First-principles data

Within r2SCAN on HSE06 geometries, iridium at the silicon position in 4H-silicon carbide (4H polytype, charge 0, spin 1/2, on the hexagonal site of Si, about Cs symmetry, nucleus: Si with 4 C at 1.88 to 1.89 Å, 3.11 Å from the atom with the most spin) (remark: the isotropic part lacks core polarization) is found to have a ²⁹Si isotropic hyperfine coupling constant of -30.1 MHz and an anisotropic ²⁹Si hyperfine constant b (A∥ = a + 2b) of -1.62 MHz.

Substitutional gold next to an iron interstitial defect in Si (silicon) (charge +1, spin 1, about Cs symmetry, nucleus: Si with 3 Si at 2.36 to 2.38 Å, 1 Au at 2.49 Å and 1 Fe at 2.57 Å, 2.57 Å from the atom with the most spin, mean of 2 alike) was studied in PBEsol on HSE06 geometries (remark: another electronic state than HSE06's; may be spin-contaminated; the isotropic part lacks core polarization), where its ²⁹Si isotropic hyperfine coupling constant equals 10.8 MHz and its anisotropic ²⁹Si hyperfine constant b (A∥ = a + 2b) equals 4.08 MHz.